Task: estimate the r2SCAN meta-GGA result for CaSc2Cu4Si4 (space group No. 71).
Answer: interband contribution to ε2 at 0.5 eV 25, interband contribution to ε2 at 0.75 eV 19, interband contribution to ε2 at 1 eV 15, interband contribution to ε2 at 1.25 eV 14, interband contribution to ε2 at 1.5 eV 16 and interband contribution to ε2 at 2 eV 18

Q: What does r2SCAN meta-GGA give for KHg2 (space group Imma)?
A: The ⟨q_Bader⟩(K) is 0.76 e and the ⟨q_Bader⟩(Hg) is -0.38 e.

Q: What does r2SCAN meta-GGA give for potassium lutetium tungstate (KLuW2O8) (space group No. 15)?
A: The C44 is 63.3 GPa, the C55 is 64.8 GPa, the C66 is 16.2 GPa, the C15 is -7.5 GPa, the C25 is 11.0 GPa and the C35 is 18.3 GPa.

Q: What does r2SCAN meta-GGA give for Ba2PdAg (space group Fm-3m)?
A: The interband contribution to ε2 at 0.5 eV is 0.04, the interband contribution to ε2 at 0.75 eV is 0.06, the interband contribution to ε2 at 1 eV is 0.07, the interband contribution to ε2 at 1.25 eV is 0.22, the interband contribution to ε2 at 1.5 eV is 4.3 and the interband contribution to ε2 at 2 eV is 17.

Task: estimate the r2SCAN meta-GGA result for BaLaIn (space group No. 129).
Answer: absorption cross section per particle volume (C_abs/V) for a small sphere immersed in water, 400 to 700 nm 24 μm²/μm³ and absorption cross section per particle volume (C_abs/V) for a small sphere immersed in water, 700 to 1350 nm 6.0 μm²/μm³

Task: estimate the r2SCAN+rVV10 result for C4H5CoN9 (space group No. 14).
Answer: ⟨q_Bader⟩(Co) 1.35 e, ⟨q_Bader⟩(C) 0.70 e, ⟨q_Bader⟩(N) -0.60 e and ⟨q_Bader⟩(H) 0.25 e

Task: estimate the r2SCAN meta-GGA result for Sc6Pt5Ag (space group No. 71).
Answer: shear modulus 37.8 GPa, Young's modulus 104 GPa, Poisson's coefficient ν 0.38, mass per unit volume 10.4 g/cm³, bulk modulus B 139 GPa and Ranganathan–Ostoja-Starzewski anisotropy index 0.71

Q: What does r2SCAN meta-GGA give for Ag2BiS3 (space group P-1)?
A: The shear modulus is 16.9 GPa, the Young's modulus is 44.8 GPa, the Poisson's coefficient ν is 0.32, the mass per unit volume is 6.78 g/cm³, the bulk modulus B is 38.0 GPa and the Ranganathan–Ostoja-Starzewski anisotropy index is 0.63.

Task: estimate the r2SCAN meta-GGA result for Ca6Mg7 (space group No. 166).
Answer: resistivity × MFP, worst axis 15.4 ×10⁻¹⁶ Ω m²

Q: What does HSE06 hybrid DFT give for barium selenite (BaSeO3) (space group No. 11)?
A: The computed VBM–CBM gap is 5.28 eV.

Task: estimate the r2SCAN meta-GGA result for Ni3Zn2Sb (space group No. 164).
Answer: resistivity × MFP, worst axis 9.76 ×10⁻¹⁶ Ω m²

Q: What does r2SCAN shifted to the HSE06 gap give for CeVO4F (space group No. 12)?
A: The static refractive index n(0) is 2.09, the high-frequency dielectric constant ε∞ is 4.39, the real refractive index (589 nm) is 2.22, the Δn(λ → ∞) is 0.115, the Δn(589 nm) is 0.139 and the constringence is 9.6.